- Ni$_{3}$CoHf$_{2}$Si$_{4}$ (space group C222): DFT (LDA) density of states within about 0.4 eV of the Fermi level 0.594 states/eV per atom, spin polarisation near the Fermi level -1.59 %, largest spin moment on one atom 0.361 μB
- Al$_{6}$ZnPd (space group Pmmm), neutral O at an interstitial site (O$_\text{i}$), 32-atom cell: DFT (PBEsol) largest shift of a host atom 0.140 Å
- HfTaAlC (space group P-3m1), In substituting for Al, 1 in 8: DFT (PBE) lattice constant a 3.192 Å, lattice constant c 14.23 Å, mean distance from the doped site to its 12 nearest neighbours 3.093 Å, change in volume per atom 1.023 %
- Mn (space group Fm$\bar{3}$m), (001) face, 13.8 Å film: DFT (LDA) (remark: doubtful: it includes the strain energy of another functional's geometry) surface energy 3.94 J/m2
- MoSi3C4 (space group P3m1), (11-20) surface, 6.2 Å film: r²SCAN+rVV10 (remark: doubtful: it includes the strain energy of another functional's geometry) surface energy 2.65 J/m2
- Hg3Zn2SeTe4 (space group Cm): DFT (PBE) formation energy -0.29 eV/atom
- RhF$_{3}$ (space group R$\bar{3}$c), (11$\bar{2}$0) face, 4.9 Å film: BLYP (remark: doubtful: it includes the strain energy of another functional's geometry) surface energy 1.00 J/m2
- alpha-CoNaO$_{2}$, (11$\bar{2}$0) face, 10.1 Å film: DFT (PBE) (remark: doubtful: the gap is so narrow that the bands may be crossed or inverted) calculated smallest direct gap 0.054 eV
- AgLi$_{3}$ (space group Fm$\bar{3}$m), (110) face, 11.3 Å film: DFT (r2SCAN) (remark: doubtful) density of states within about 0.2 eV of the Fermi level 0.399 states/eV per atom
- NiCoCaP$_{2}$ (space group I$\bar{4}$m2), (100) face, 7.7 Å film: PW91 (remark: doubtful: it includes the strain energy of another functional's geometry) surface energy 1.16 J/m2
- AlIn$_{4}$As$_{5}$ (space group Cm), (010) face, 8.6 Å film: DFT (PBE) surface energy 0.48 J/m2
- Al$_{2}$GaInN$_{4}$ (space group P3m1), substitutional Y impurity at the In site (YIn), 1 in 4: DFT (PBE) substitution energy -2.77 eV